DFT results

Q: What does HSE06 give for a Cd4BeSSe4(11-20) slab (R3m) (film 6.2 angstroms in thickness)?
A: The surface energy is 0.28 J/m².

Q: What does optPBE-vdW give for a MnCaF6(100) slab (C2/m) (film 3.9 angstroms in thickness)?
A: The magnetic moment is 0.38 μB per atom.

Task: estimate the HSE06 result for an Al5As2Sb3(11-20) slab (R3m) (film 8.4 angstroms in thickness).
Answer: calculated band gap 1.43 eV

Task: estimate the r2SCAN result for Pt4Ag4Mn (Cm).
Answer: magnetic moment 0.52 μB per atom

Q: What does PBEsol give for an Au_Pt center in Pt3V (P63/mmc) (1/18 substitution) (remark: doubtful: the cells may be in different spin or electronic states, so their differences needn't come from the stated change)?
A: The density of states within about 0.4 eV of the Fermi level is 1.013 states/eV per atom, the spin polarisation near the Fermi level is 0.79 %, the net spin moment of the cell is 0.197 μB and the largest spin moment on one atom is 0.670 μB.

Task: estimate the r2SCAN result for a N_C center (site 2 of 2) in W4C3 (I4/mmm) (1/15 substitution).
Answer: substitution energy -0.27 eV

Task: estimate the PBEsol result for a zircon-type VLuO4(100) slab (I41/amd) (film 3.5 angstroms in thickness).
Answer: calculated band gap 3.29 eV
In the lab, bulk VLuO4 (I41/amd) shows a band gap of 3.8 eV (single crystal).

Q: What does vdW-DF2 give for a W_Sn center in 1T-SnS2 (1/9 substitution) (remark: doubtful: the moment doesn't fit the electron count, so bands are partly filled on this k-mesh)?
A: The net spin moment of the cell is 0.722 μB and the largest spin moment on one atom is 0.316 μB.